Simulation summary

r²SCAN predicts that CoSi2 in Fm-3m (cubic fluorite phase, [211] tensile loading, zero lateral and shear stresses) has a strain energy (at 1% tensile strain) of 0.8 meV/atom, a strain energy (at 2.5% tensile strain) of 4.9 meV/atom, a strain energy (at 5% tensile strain) of 19.1 meV/atom and a strain energy (at 7.5% tensile strain) of 40.6 meV/atom.
r²SCAN gives ZrO2 in P42/nmc (tetragonal structure, uniaxial tension along [100], other stresses relaxed) (remark: past the first instability in r2SCAN) a strain energy (at 32.5% tensile strain) of 431.6 meV/atom, a strain energy (at 35% tensile strain) of 479.2 meV/atom, a strain energy (at 37.5% tensile strain) of 526.6 meV/atom and a strain energy (at 40% tensile strain) of 573.3 meV/atom.
r²SCAN predicts that IrSi in Pnma (MnP-type, b < a < c, (101)[010] shear, all other stress components relaxed) (remark: past the first instability in r2SCAN) has a strain energy (at 17.5% shear strain) of 115.7 meV/atom and a strain energy (at 21% shear strain) of 147.1 meV/atom.
r²SCAN predicts that AlSb in F-43m (in tension along [110], other stresses relaxed) has a strain energy (at 1% tensile strain) of 0.8 meV/atom, a strain energy (at 2.5% tensile strain) of 4.7 meV/atom, a strain energy (at 5% tensile strain) of 18.1 meV/atom, a strain energy (at 7.5% tensile strain) of 38.8 meV/atom, a strain energy (at 10% tensile strain) of 65.7 meV/atom and a strain energy (at 12.5% tensile strain) of 97.9 meV/atom.
r²SCAN gives Nb in Im-3m (sheared along [11-1] on (112), cell otherwise free to relax) (remark: the structure may change to another form before the highest stress) a strain energy (at 8.8% shear strain) of 11.5 meV/atom, a strain energy (at 10.5% shear strain) of 16.5 meV/atom, a strain energy (at 14% shear strain) of 31.8 meV/atom, a strain energy (at 17.5% shear strain) of 54.3 meV/atom, a strain energy (at 21% shear strain) of 83.4 meV/atom and a strain energy (at 24.5% shear strain) of 118.8 meV/atom.
r²SCAN gives GaSb in F-43m (under [110] uniaxial tensile stress) a strain energy (at 15% tensile strain) of 128.6 meV/atom, a strain energy (at 17.5% tensile strain) of 165.1 meV/atom, a strain energy (at 20% tensile strain) of 202.4 meV/atom, a strain energy (at 20.6% tensile strain) of 211.5 meV/atom, a strain energy (at 21.2% tensile strain) of 220.9 meV/atom and a strain energy (at 22.5% tensile strain) of 239.6 meV/atom.
r²SCAN gives Cu3Sn in Pmmn (D0a structure, axes b < c < a, in shear on (001) along [010], other stresses relaxed) a strain energy (at 1.4% shear strain) of 0.5 meV/atom, a strain energy (at 3.5% shear strain) of 3.0 meV/atom, a strain energy (at 7% shear strain) of 11.6 meV/atom, a strain energy (at 10.5% shear strain) of 25.0 meV/atom, a strain energy (at 12.2% shear strain) of 33.0 meV/atom and a strain energy (at 12.8% shear strain) of 35.8 meV/atom.
r²SCAN gives VSi2 in P6222 (C40 structure, in shear on (0001) along [-12-10], other stresses relaxed) a strain energy (at 19.2% shear strain) of 197.9 meV/atom, a strain energy (at 20.1% shear strain) of 213.5 meV/atom, a strain energy (at 21% shear strain) of 230.6 meV/atom and a strain energy (at 24.5% shear strain) of 264.1 meV/atom.